Computed values

diamond cubic Si in Fd-3m, As on Si's site next to interstitial N, charge +1, spin 1/2, about C1 symmetry, nucleus: As with 4 Si at 2.40 to 2.42 Å, part of the defect, 4.57 Å from the atom with the most spin / DFT-HSE06 (remark: this charge is never the stable one) / quadrupole coupling eQVzz/h of ⁷⁵As -17.6 MHz / field-gradient asymmetry η 0.55 / net spin on the atom (in its Voronoi cell) 0.007 electrons / net p spin on the atom (in its PAW sphere) 0.003 electrons
zinc blende gallium(III) arsenide in F-43m, As(i), charge 0, spin 1/2, about Cs symmetry, nucleus: As with 4 Ga at 2.42 to 2.46 Å, 4.03 Å from the atom with the most spin, mean of 2 alike / PBEsol on HSE06 geometries / quadrupole coupling eQVzz/h of ⁷⁵As -12.9 MHz / net spin on the atom (in its Voronoi cell) 0.011 electrons
alpha-Al2O3 in R-3c, As on Al's site, charge -3, spin 1/2, about C1 symmetry, nucleus: As with 2 O at 1.99 to 2.01 Å, part of the defect and with the most spin / DD-PBE0 on HSE06 geometries (remark: this charge is never the stable one; the sign means little, as η is near 1) / quadrupole coupling eQVzz/h of ⁷⁵As -455 MHz
wurtzite gallium(III) nitride, As(N)–v(N) center, charge 0, spin 1/2, about Cs symmetry, nucleus: As with 4 Ga at 2.27 to 2.31 Å, part of the defect, 3.56 Å from the atom with the most spin / r2SCAN on HSE06 geometries / quadrupole coupling eQVzz/h of ⁷⁵As 47.6 MHz / net spin on the atom (in its Voronoi cell) -0.004 electrons
alpha-quartz silicon dioxide in P3221, As(Si)–H(i) center, charge +1, spin 1/2, about C1 symmetry, nucleus: As with 4 O at 1.71 to 2.20 Å, part of the defect and with the most spin / r2SCAN on HSE06 geometries (remark: this charge is never the stable one) / quadrupole coupling eQVzz/h of ⁷⁵As -78.2 MHz / net spin on the atom (in its Voronoi cell) 0.388 electrons
4H-silicon carbide, As(Si)–N(C) center, 4H polytype, charge +1, spin 1/2, on the hexagonal site of C and the quasi-cubic site of Si, about Cs symmetry, nucleus: As with 3 C at 1.92 Å, part of the defect and with the most spin / PBEsol on HSE06 geometries / quadrupole coupling eQVzz/h of ⁷⁵As -16.4 MHz / net spin on the atom (in its Voronoi cell) 0.334 electrons
β-silicon nitride, As(N), charge -3, spin 1/2, on the N site with 3 Si at a mean 1.74 Å, about C1 symmetry, nucleus: As with 2 Si at 2.28 to 2.33 Å, part of the defect and with the most spin / DFT-HSE06 (remark: this charge is never the stable one) / quadrupole coupling eQVzz/h of ⁷⁵As -94.2 MHz / field-gradient asymmetry η 0.57 / net spin on the atom (in its Voronoi cell) 0.245 electrons / net s spin on the atom (in its PAW sphere) 0.001 electrons / net p spin on the atom (in its PAW sphere) 0.149 electrons / net d spin on the atom (in its PAW sphere) -0.001 electrons